First-principles data

At the HSE06 level, samarium-doped tetragonal ZrO2 (space group P42/nmc) with Sm on 6.25% of its cation sites and compensating vacancies on 1.56% of its O sites (no applied stress, one SQS realization with cell contents Zr30Sm2O63) (remark: not checked against measurements; 4f levels left out) shows a calculated band gap (counting any defect levels) of 5.68 eV.
According to CCSD(T)//PBE0-D3(BJ), the gas-phase reaction PbCl4 → PbCl3 + Cl has a bond dissociation enthalpy at 298 K of 246.9 kJ/mol.
According to HSE06 on r2SCAN geometries, an O atom (bonded to 3 Ga; 3.07 Å from the defect) at interstitial H (charge -1; as H on metal; nearest metals Ga at 1.5 Å, Ga at 2.0 Å, Ga at 3.2 Å, Zn at 3.3 Å and Ga at 3.6 Å) in a-GaZnO (Ga:Zn = 5:1) (remark: such values missed their lab check; a learned potential made the glass; usually not the lowest form at this charge; includes a lasting rearrangement of the glass) has a quadrupole coupling C_Q of ¹⁷O of 4.38 MHz.
According to rev-vdW-DF2, the reaction SiCl* → Cl* + Si* on Ni/Si-terminated NiSi(010) (axes b < a < c) (remark: this method missed its lab check; the saddle is mainly another motion than the bond's breaking) has an activation barrier from the adsorbed reactant of 0.48 eV.